First-principles data

Task: estimate the DFT (r2SCAN) result for Ag2GeTe2S [Cmc21, #36].
Answer: r2SCAN electron-phonon coupling constant λ at a doping of 0.1 holes per atom 0.98, r2SCAN logarithmically averaged phonon energy ħω_log at a doping of 0.1 holes per atom 2.7 meV, anisotropic T_c at a doping of 0.1 holes per atom (r2SCAN) 2.1 K and superconducting T_c at 0.1 holes/atom (r2SCAN) 2.0 K

Q: What does DFT (r2SCAN) give for Ag2HgSiSe4 [I-42m]?
A: The r2SCAN electron-phonon coupling constant λ at a doping of 0.1 holes per atom is 0.79, the r2SCAN logarithmically averaged phonon energy ħω_log at a doping of 0.1 holes per atom is 5.5 meV, the anisotropic T_c at a doping of 0.1 holes per atom (r2SCAN) is 2.8 K and the superconducting T_c at 0.1 holes/atom (r2SCAN) is 2.5 K.